With HSE06 hybrid DFT, we obtain for Ta3VSe8 [R-3m] a calculated electronic band gap of 0.0 eV.

Calculations on Ti3VMo [#11] with r2SCAN meta-GGA yield a calculated electronic band gap of 0.0 eV.

With HSE06 hybrid DFT, we obtain for SiHTe [C2/m] a calculated electronic band gap of 2.5 eV.

With r2SCAN meta-GGA, we obtain for SrRuIn4 [#51] a calculated electronic band gap of 0.0 eV.

Calculations on RbHC4O4Cl6 [#15] with HSE06 hybrid DFT yield a calculated electronic band gap of 5.9 eV.

With HSE06 hybrid DFT, we obtain for Na2MnGeCl6 [#146] a calculated electronic band gap of 4.3 eV.

With HSE06 hybrid DFT, we obtain for FeVCl6 [#15] a calculated electronic band gap of 2.4 eV.

With HSE06 hybrid DFT, we obtain for Cs2RuCl5F [I4mm] a calculated electronic band gap of 2.0 eV.

Calculations on Hf2ZrC3 [#62] with HSE06 hybrid DFT yield a calculated electronic band gap of 0.0 eV.

Calculations on CuAt [#87] with r2SCAN+rVV10 yield a calculated electronic band gap of 0.5 eV.

With HSE06 hybrid DFT, we obtain for Na5FeO4 [#61] a calculated electronic band gap of 3.5 eV.

Calculations on Rb6AuH2Cl3 [#12] with HSE06 hybrid DFT yield a calculated electronic band gap of 3.8 eV.

Calculations on Sr2NiRh3Sb4 [#115] with r2SCAN meta-GGA yield a calculated electronic band gap of 0.0 eV.

With HSE06 hybrid DFT, we obtain for Ca6CoN5 [P63/mcm] a calculated electronic band gap of 1.9 eV.

Calculations on Se [#15] with HSE06 hybrid DFT yield a calculated electronic band gap of 1.0 eV. When Se (trigonal) is measured, the band gap is 1.8 eV (300 K, direct).

Calculations on BaLaNiTe3 [#63] with HSE06 hybrid DFT yield a calculated electronic band gap of 1.0 eV.